According to SOGGA, LaLi3Al2 (P6/mmm) (+0.5% uniaxial strain along [11-20]) has an energy relative to the unstrained cell of -0.216 meV/atom and a uniaxial stress, positive in tension of -0.744 GPa.
At the DFT (PBEsol) level, La<sub>4</sub>AgS<sub>7</sub> (C2/m) (biaxially strained by +2.4% in the (010) plane) shows an energy relative to the unstrained cell of 8.497 meV/atom and a mean in-plane stress, positive in tension of 2.333 GPa.
At the CHGNet 0.3.0 (machine-learned potential) level, CoNi<sub>5</sub> (P-62m) (biaxially strained by -2% in the (0001) plane) shows an energy relative to the unstrained cell of 10.36 meV/atom and a mean in-plane stress, positive in tension of -8.215 GPa.
At the Stillinger-Weber (force field) level, Hg<sub>7</sub>Se<sub>5</sub>Te<sub>2</sub> (R3m) (ε<sub>biax</sub> = +1.5% in the (0001) plane, all other strains zero) shows an energy relative to the unstrained cell of 4.442 meV/atom and a mean in-plane stress, positive in tension of 1.567 GPa.
According to r2SCAN+D3(BJ), Bi<sub>6</sub>S<sub>2</sub>Te<sub>7</sub> (C2/m) (ε<sub>biax</sub> = -4.5% in the (100) plane, all other strains zero) has an energy relative to the unstrained cell of 42.24 meV/atom and a mean in-plane stress, positive in tension of -5.160 GPa.
According to PET-OMat-S (machine-learned potential), Ti4Mo (I4/m) (+1.5% uniaxial strain along [100]) has an energy relative to the unstrained cell of 0.990 meV/atom and a uniaxial stress, positive in tension of 1.278 GPa.
According to SevenNet-0 (machine-learned potential), Cu<sub>3</sub>AgPb<sub>2</sub>Te<sub>6</sub> (P1) (uniaxial ε_[001] = +3%, ε<sub>⊥</sub> = 0) has an energy relative to the unstrained cell of 3.784 meV/atom and a uniaxial stress, positive in tension of 1.251 GPa.
At the Tersoff (force field) level, ordered Si<sub>0.5</sub>Ge<sub>0.5</sub> (P-6m2) (biaxially strained by +0.75% in the (10-10) plane) shows an energy relative to the unstrained cell of 1.378 meV/atom and a mean in-plane stress, positive in tension of 1.370 GPa.
According to rev-vdW-DF2, TeSe (P1) (uniaxial ε_[100] = +1%, ε<sub>⊥</sub> = 0) (remark: doubtful: it relaxed to a cell whose proportions differ from the given one's by over 8%) has an energy relative to the unstrained cell of 0.312 meV/atom and a uniaxial stress, positive in tension of 0.407 GPa.
According to DFT (PBEsol), Li<sub>5</sub>HCl<sub>4</sub> (I4/mmm) (uniaxial [110] strain of -1%) has an energy relative to the unstrained cell of 0.324 meV/atom and a uniaxial stress, positive in tension of -0.574 GPa.
At the PET-MAD-S 1.6 (machine-learned potential) level, Lu<sub>2</sub>Cr<sub>2</sub>C<sub>3</sub> (C2/m) (biaxially strained by +1.6% in the (100) plane) shows an energy relative to the unstrained cell of 3.232 meV/atom and a mean in-plane stress, positive in tension of 2.372 GPa.
According to SevenNet-l3i5 (machine-learned potential), RhNi<sub>2</sub>Cu<sub>2</sub>Al<sub>5</sub> (P4mm) (biaxially strained by +0.5% in the (001) plane) has an energy relative to the unstrained cell of 0.140 meV/atom and a mean in-plane stress, positive in tension of 0.351 GPa.
According to EAM (force field), W<sub>5</sub>Mo<sub>4</sub> (I4/mmm) (uniaxial [110] strain of +4.5%) has an energy relative to the unstrained cell of 35.18 meV/atom and a uniaxial stress, positive in tension of 15.88 GPa.
At the PET-MAD-S 1.6 (machine-learned potential) level, TiNb<sub>3</sub>Ga<sub>4</sub> (Pmm2) (biaxially strained by +3% in the (001) plane) shows an energy relative to the unstrained cell of 24.35 meV/atom and a mean in-plane stress, positive in tension of 7.598 GPa.
At the PET-OMAD-S (machine-learned potential) level, Cu<sub>2</sub>HgSnSTe<sub>3</sub> (Cm) (uniaxial ε_[010] = +3%, ε<sub>⊥</sub> = 0) shows an energy relative to the unstrained cell of 6.142 meV/atom and a uniaxial stress, positive in tension of 2.372 GPa.
According to PET-OMat-S (machine-learned potential), La2Au2CuPt3 (Cm) (+2.4% biaxial strain in the (001) plane) has an energy relative to the unstrained cell of 8.189 meV/atom and a mean in-plane stress, positive in tension of 2.489 GPa.